DFT results

At the r2SCAN+rVV10 level, a free-standing ZrO$_2$ slab (parent phase: polar orthorhombic Pca21, orientation: (011), cation layers: 8) (polar axis [001], coverage of 3 H$_2$O per 38 Å² on each face, with 1 H⁺ per 38 Å² shifted from the positive face to the negative face) (remark: not checked against measurements) shows a relative polar displacement (film center/bulk, along P$_{bulk}$) of 106 %, an absolute in-plane polar displacement of the cations with respect to the anions at mid-film of 0.208 Å and a u$_{cation}$ − u$_{anion}$ at the slab center, projected on the normal pointing to the positive face of 0.225 Å.

At the r2SCAN+rVV10 level, a free-standing (111) film of 5 cation layers cut from polar orthorhombic (Pca21) Hf0.5Zr0.5O2 (polar axis c, Hf and Zr in alternate planes, with 1 HF taken up on each face per 45 Å² cell) (remark: not checked against measurements) shows a relative polar displacement (film center/bulk, along P$_{bulk}$) of 73 %, an absolute in-plane polar displacement of the cations with respect to the anions at mid-film of 0.213 Å and a u$_{cation}$ − u$_{anion}$ at the slab center, projected on the normal pointing to the positive face of 0.063 Å.

At the r2SCAN+rVV10 level, a (10$\bar{1}$0)-cut slab of B4 (wurtzite, P63mc) AlN with 6 cationic layers and vacuum on both sides (both in-plane lattice parameters strained by +2%, bare faces) (remark: not checked against measurements) shows a relative polar displacement (film center/bulk, along P$_{bulk}$) of 102 %, an absolute in-plane polar displacement of the cations with respect to the anions at mid-film of 0.624 Å and a magnitude of the out-of-plane cation–anion polar displacement at the film center of 0.000 Å.

At the r2SCAN+rVV10 level, a free-standing HfO$_2$ slab (parent phase: polar orthorhombic Pca21, orientation: (111), cation layers: 5) (P ∥ c, 3 H$_2$O(ads) per face, 45 Å² cell) (remark: not checked against measurements) shows a relative polar displacement (film center/bulk, along P$_{bulk}$) of 73 %, an absolute in-plane polar displacement of the cations with respect to the anions at mid-film of 0.213 Å and a u$_{cation}$ − u$_{anion}$ at the slab center, projected on the normal pointing to the positive face of 0.064 Å.

At the r2SCAN+rVV10 level, a (11$\bar{2}$0)-cut slab of B4 (wurtzite, P63mc) ZnO with 6 cationic layers and vacuum on both sides (clean slab) (remark: not checked against measurements) shows a relative polar displacement (film center/bulk, along P$_{bulk}$) of 103 %, an absolute in-plane polar displacement of the cations with respect to the anions at mid-film of 0.643 Å and a magnitude of the out-of-plane cation–anion polar displacement at the film center of 0.000 Å.

According to r2SCAN+rVV10, a (10$\bar{1}$0)-cut slab of B4 (wurtzite, P63mc) GaN with 6 cationic layers and vacuum on both sides (double-sided adsorption, 2 HCl per side per (2×1) cell of 33 Å²) (remark: not checked against measurements) has a relative polar displacement (film center/bulk, along P$_{bulk}$) of 100 %, an absolute in-plane polar displacement of the cations with respect to the anions at mid-film of 0.641 Å and a magnitude of the out-of-plane cation–anion polar displacement at the film center of 0.000 Å.